Calculated properties

* L10 CuNi in P4/mmm: EAM (force field) Debye temperature (elastic) 401.5 K
* In2GaAsSb2 in Imm2, (010) surface, 20.2 Å film: PBEsol (remark: doubtful: the k-points may have missed a band edge, or a crossing of bands) EA 4.51 eV